Calculated properties

1. magnesium aluminum oxide spinel, point defect Zn_Mg: r²SCAN with HSE06 band edges only stable charge 0.00 e
2. BiSbTe3 [P2/m, no. 10], point defect W_Sb, ordered phase of the alloy: r²SCAN+rVV10 with HSE06 band edges (remark: a further charge may be stable; this method missed its lab check) only stable charge 0.00 e
3. YAl3N4 [Cm], Sc on Y's site, an ordered alloy: r²SCAN with HSE06 band edges only stable charge 0.00 e
4. wurtzite cadmium selenide, point defect Ba_Cd: HSE06 (remark: a further charge may be stable) only stable charge 0.00 e
5. rhombohedral Sb2Te3 [R-3m], interstitial Pt: r²SCAN+rVV10 with HSE06 band edges (remark: a lower state may be missing; a further charge may be stable; this method missed its lab check) only stable charge 0.00 e
6. gallium aluminum arsenide (Ga7AlAs8) [F-43m, no. 216], point defect Y_Ga, ordered-alloy host, Wyckoff position 24g, coordinated by 4 As atoms (mean bond length 2.46 Å): r²SCAN with HSE06 band edges only stable charge 0.00 e
7. dicopper oxide (Cu2O) [Pn-3m, no. 224], point defect Pt_i: HSE06 (remark: a lower state may be missing; a further charge may be stable; this method missed its lab check) only stable charge 0.00 e
8. wurtzite CdS [P63mc], Ca on Cd's site: HSE06 only stable charge 0.00 e